Formula; Space group; Method; Result
InGaHfF6; C2, No. 5; r²SCAN shifted to the HSE06 gap; "refractive index at 589 nm for light polarized along b 1.70; refractive index n for 589 nm light polarised at 38° to the c axis 1.72; index of refraction at 40° to the a-axis for a wavelength of 589 nm 1.75"
C2H10AlB5N2O10; Pc, No. 7; r²SCAN+rVV10 shifted to the HSE06 gap; "refractive index at 589 nm for light polarized along b 1.52; refractive index nc at 589 nm 1.53; index of refraction for 589 nm light polarized perpendicular to the bc-plane 1.55"
NiCoP2S6; C2; r²SCAN+rVV10 shifted to the HSE06 gap; "refractive index n for 589 nm light polarised normal to (001) 2.36; refractive index at 589 nm for light polarized along b 2.84; refractive index na at 589 nm 2.86"
Y6TaO12; R-3; r²SCAN shifted to the HSE06 gap; "n(E ⊥ c) at 589 nm 2.86; refractive index nc at 589 nm 2.41"